| Crystal | Symmetry | Theory | Remark | Result |
|---|---|---|---|---|
| Nb2Si | Pnma | DFT-r2SCAN | - | Wulff-averaged surface energy 2.42 J m⁻²; surface area fraction of the dominant form on the equilibrium crystal shape 29 %; equilibrium morphology flatness 1.036; elongation ratio of the Wulff shape 1.01; particle sphericity from the Wulff construction 0.95; energy of formation of a 5 nm nanocrystal -0.330 eV atom⁻¹ |
| stannite Cu2ZnSnSe4 | - | DFT-PBEsol | - | Wulff-averaged surface energy 0.433 J m⁻²; surface area fraction of the dominant form on the equilibrium crystal shape 27 %; equilibrium morphology flatness 1.26; elongation ratio of the Wulff shape 1; particle sphericity from the Wulff construction 0.95; energy of formation of a 5 nm nanocrystal -0.282 eV atom⁻¹ |
| CuAu-ordered Ga2SbAs | P-4m2 | r2SCAN+rVV10 | - | Wulff-averaged surface energy 0.732 J m⁻²; surface area fraction of the dominant form on the equilibrium crystal shape 59 %; equilibrium morphology flatness 1; elongation ratio of the Wulff shape 1; particle sphericity from the Wulff construction 0.93; energy of formation of a 5 nm nanocrystal -0.139 eV atom⁻¹ |
| TiMoN2 | P63/mmc | DFT-r2SCAN | - | Wulff-averaged surface energy 1.176 J m⁻²; surface area fraction of the dominant form on the equilibrium crystal shape 35 %; equilibrium morphology flatness 1; elongation ratio of the Wulff shape 1.18; particle sphericity from the Wulff construction 0.95; energy of formation of a 5 nm nanocrystal -0.951 eV atom⁻¹ |
| Sc2GeTe4 | C2/m | r2SCAN+rVV10 | - | Wulff-averaged surface energy 0.39 J m⁻²; surface area fraction of the dominant form on the equilibrium crystal shape 36 %; equilibrium morphology flatness 1.369; elongation ratio of the Wulff shape 1.34; particle sphericity from the Wulff construction 0.85; energy of formation of a 5 nm nanocrystal -0.900 eV atom⁻¹ |
| Zr4BN2 | C2/m | r2SCAN+rVV10 | - | Wulff-averaged surface energy 2.05 J m⁻²; surface area fraction of the dominant form on the equilibrium crystal shape 44 %; equilibrium morphology flatness 1.14; elongation ratio of the Wulff shape 1.03; particle sphericity from the Wulff construction 0.88; energy of formation of a 5 nm nanocrystal -1.124 eV atom⁻¹ |
| Ba3In2O6 | I4/mmm | DFT-r2SCAN | - | Wulff-averaged surface energy 0.77 J m⁻²; surface area fraction of the dominant form on the equilibrium crystal shape 49 %; equilibrium morphology flatness 1.1; elongation ratio of the Wulff shape 1; particle sphericity from the Wulff construction 0.90; energy of formation of a 5 nm nanocrystal -2.302 eV atom⁻¹ |
| Th2CN | R-3m | DFT-r2SCAN | - | Wulff-averaged surface energy 1.01 J m⁻²; equilibrium morphology flatness 1.03; elongation ratio of the Wulff shape 1; particle sphericity from the Wulff construction 0.83; energy of formation of a 5 nm nanocrystal -0.934 eV atom⁻¹ |
| ZnIn2SnO6 | Ibca | DFT-r2SCAN | - | Wulff-averaged surface energy 1.01 J m⁻²; surface area fraction of the dominant form on the equilibrium crystal shape 100 %; equilibrium morphology flatness 1; elongation ratio of the Wulff shape 1.002; particle sphericity from the Wulff construction 0.85; energy of formation of a 5 nm nanocrystal -1.672 eV atom⁻¹ |
| rocksalt ZrN | - | r2SCAN+rVV10 | - | Wulff-averaged surface energy 1.97 J m⁻²; surface area fraction of the dominant form on the equilibrium crystal shape 83 %; equilibrium morphology flatness 1; elongation ratio of the Wulff shape 1; particle sphericity from the Wulff construction 0.85; energy of formation of a 5 nm nanocrystal -1.811 eV atom⁻¹ |
| cubic perovskite BaMoO3 | - | DFT-PBEsol | with most of the surface rearranged | Wulff-averaged surface energy 1.363 J m⁻²; surface area fraction of the dominant form on the equilibrium crystal shape 54 %; equilibrium morphology flatness 1; elongation ratio of the Wulff shape 1; particle sphericity from the Wulff construction 0.96; energy of formation of a 5 nm nanocrystal -2.378 eV atom⁻¹ |
| Li6Ag2Sn | P-3m1 | r2SCAN+rVV10 | - | Wulff-averaged surface energy 0.73 J m⁻²; surface area fraction of the dominant form on the equilibrium crystal shape 29 %; equilibrium morphology flatness 1.138; elongation ratio of the Wulff shape 1; particle sphericity from the Wulff construction 0.96; energy of formation of a 5 nm nanocrystal -0.156 eV atom⁻¹ |
| Ca3Cu2Pb2P4 | R-3m | vdW-DF3-opt2 | - | Wulff-averaged surface energy 0.39 J m⁻²; surface area fraction of the dominant form on the equilibrium crystal shape 71 %; equilibrium morphology flatness 4.72; elongation ratio of the Wulff shape 1; particle sphericity from the Wulff construction 0.61; energy of formation of a 5 nm nanocrystal -0.644 eV atom⁻¹ |
| Zn2TeS | I-42d | r2SCAN+rVV10 | - | Wulff-averaged surface energy 0.52 J m⁻²; surface area fraction of the dominant form on the equilibrium crystal shape 66 %; equilibrium morphology flatness 1.01; elongation ratio of the Wulff shape 1; particle sphericity from the Wulff construction 0.91; energy of formation of a 5 nm nanocrystal -0.617 eV atom⁻¹ |
| Y2Zr2N3 | R-3m | DFT-r2SCAN | - | Wulff-averaged surface energy 1.22 J m⁻²; surface area fraction of the dominant form on the equilibrium crystal shape 97 %; equilibrium morphology flatness 1; elongation ratio of the Wulff shape 1.12; particle sphericity from the Wulff construction 0.81; energy of formation of a 5 nm nanocrystal -1.490 eV atom⁻¹ |
| La10Cu2Sn3Bi3 | P-62m | r2SCAN+rVV10 | - | Wulff-averaged surface energy 0.95 J m⁻²; surface area fraction of the dominant form on the equilibrium crystal shape 50 %; equilibrium morphology flatness 1; elongation ratio of the Wulff shape 1.02; particle sphericity from the Wulff construction 0.94; energy of formation of a 5 nm nanocrystal -0.597 eV atom⁻¹ |